{"compound": "orthorhombic NaMn2ScO6", "space_group": "#26", "method": "HSE", "calculated least direct gap [eV]": 2.54}
{"compound": "tetragonal MgMn3As2", "space_group": "#115", "method": "r²SCAN", "formation energy [eV/atom]": -0.32}